Within LDA, Ca₂MgInO [P4/mmm] (remark: doubtful: the cell and its end members may not have kept one structure) is found to have an energy of mixing from Ca3InO and Mg3InO in the Pm-3m structure of -27.52 meV/atom.